| crystal | symmetry | case | functional | remark | result |
|---|---|---|---|---|---|
| tetragonal ordered MgS0.2Se0.8 | I4/mmm | (001) biaxial strain, ε∥ = +1.5%, ε⊥ = 0 | CAM-B3LYP | doubtful: the k-mesh, or the interpolation on it, may be too coarse | calculated smallest direct gap 6.197 eV |
| monoclinic BaGeAs2O8 | C2/m | (001) biaxial strain, ε∥ = +1%, ε⊥ = 0 | PBEsol | - | strain energy Es 1.758 meV atom⁻¹; half-trace of the in-plane stress tensor (compression negative) 1.978 GPa |
| rhombohedral Ga7As4Sb3 | R3m | 4 GPa | HSE06 | - | cell volume per atom 24.1 Å³ per atom |
| cubic In3BN4 | P-43m | 3 GPa | GFN1-xTB (tight binding) | - | cell volume per atom 13.7 Å³ per atom |